{"compound": "C14 FeBe2", "space_group": "P63/mmc", "system": "(21-30) surface", "method": "r²SCAN", "E_vac − E_F [eV]": 4.5}
{"compound": "LaNi3Cu2", "space_group": "P6/mmm, #191", "system": "(21-32) facet, spin-unpolarized", "method": "r²SCAN", "E_vac − E_F [eV]": 3.7}
{"compound": "PaTiTc2", "space_group": "Fm-3m", "system": "(100) surface", "method": "r²SCAN", "E_vac − E_F [eV]": 3.5}
{"compound": "L12 Mg3In", "space_group": "Pm-3m, #221", "system": "(111) facet", "method": "r²SCAN", "E_vac − E_F [eV]": 3.8}
{"compound": "La5RuTe4", "space_group": "C2/m, #12", "system": "(101) facet", "method": "r²SCAN", "E_vac − E_F [eV]": 2.8}
{"compound": "MgPtIn", "space_group": "Pnma, #62", "system": "(100) facet", "method": "r²SCAN", "E_vac − E_F [eV]": 3.4}
{"compound": "VCr", "space_group": "Pm-3m, #221", "system": "(210) facet", "method": "r²SCAN", "E_vac − E_F [eV]": 3.9}
{"compound": "HfOsGe", "space_group": "P-62m, #189", "system": "(10-11) facet", "method": "r²SCAN", "E_vac − E_F [eV]": 4.0}
{"compound": "Pd7Se2", "space_group": "P21/c, #14", "system": "(10-4) facet", "method": "r²SCAN", "E_vac − E_F [eV]": 5.0}
{"compound": "NdTh2N3", "space_group": "Fddd, #70", "system": "(102) facet", "method": "r²SCAN", "E_vac − E_F [eV]": 2.3}
{"compound": "Cu13Ge2", "space_group": "C2/m, #12", "system": "(51-2) facet", "method": "r²SCAN", "E_vac − E_F [eV]": 4.8}
{"compound": "Nb3GaSi", "space_group": "Cmmm", "system": "(021) surface", "method": "r²SCAN", "E_vac − E_F [eV]": 4.2}
{"compound": "Cu2AgSn", "space_group": "P63/mmc", "system": "(10-13) surface", "method": "r²SCAN", "E_vac − E_F [eV]": 4.6}
{"compound": "La2Al7", "space_group": "P-3m1", "system": "(10-11) surface", "method": "r²SCAN", "E_vac − E_F [eV]": 4.1}
{"compound": "NdAu2Al2", "space_group": "P4/nmm, #129", "system": "(112) facet", "method": "r²SCAN", "E_vac − E_F [eV]": 4.0}
{"compound": "Fe8Co", "space_group": "I4/mmm, #139", "system": "(001) facet", "method": "r²SCAN", "E_vac − E_F [eV]": 3.8}
{"compound": "La3B2N3", "space_group": "P2/m", "system": "(110) surface", "method": "r²SCAN", "E_vac − E_F [eV]": 2.0}
{"compound": "Pt6Si5", "space_group": "P21/m, #11", "system": "(10-1) facet", "method": "RPBE", "E_vac − E_F [eV]": 4.7}
{"compound": "titanium diberyllide", "space_group": "P6/mmm, #191", "system": "(10-12) facet", "method": "r2SCAN+rVV10", "E_vac − E_F [eV]": 4.0}
{"compound": "YPt2B", "space_group": "P6222, #180", "system": "(11-20) facet", "method": "r²SCAN", "E_vac − E_F [eV]": 4.0}
{"compound": "SrAcAl", "space_group": "P63/mmc, #194", "system": "(11-24) facet", "method": "r²SCAN", "E_vac − E_F [eV]": 2.8}
{"compound": "WTc2Si", "space_group": "Fm-3m, #225", "system": "(110) facet", "method": "r²SCAN", "E_vac − E_F [eV]": 4.7}
{"compound": "PdTl2", "space_group": "I4/mcm, #140", "system": "(211) facet", "method": "r²SCAN", "E_vac − E_F [eV]": 3.8}
{"compound": "Dy2Ir2Zn", "space_group": "Immm", "system": "(101) surface", "method": "r²SCAN", "E_vac − E_F [eV]": 3.1}